DFT results

Compound, Symmetry, System, Theory, Result
PdPtTe₂Se₂, Pm, "neutral Pt_Se center (next to 1 Pd and 2 Pt), supercell size: 24 atoms", LDA, density of states within about 0.4 eV of the Fermi energy 0.373 states/eV per atom
CuNiCo₄, Cm, -, PBEsol, density of states within about 0.4 eV of the Fermi energy 1.010 states/eV per atom; spin polarization P close to the Fermi level -63.86 %; largest on-site spin moment 1.704 μ_B
Si4CGe3, Amm2, -, r2SCAN, density of states within about 0.4 eV of the Fermi energy 0.110 states/eV per atom
TaZrC₂, P4/mmm, -, rev-vdW-DF2, density of states within about 0.4 eV of the Fermi energy 0.265 states/eV per atom
Nb₂CN, P3m1, "Ta_Nb center (site 1 of 6), doped with 16.7% tantalum", PBEsol, density of states within about 0.4 eV of the Fermi energy 0.394 states/eV per atom
HfZrCN, R3m, "W_Zr center, doped with 14.3% tungsten", PBE, density of states within about 0.4 eV of the Fermi energy 0.244 states/eV per atom
Ta₃CN₂, Amm2, -, WC, density of states within about 0.4 eV of the Fermi energy 0.252 states/eV per atom
MoVS4, P-6m2, "neutral S vacancy (next to 3 V), 24-atom cell", PBE+D3(BJ), density of states within about 0.4 eV of the Fermi energy 0.240 states/eV per atom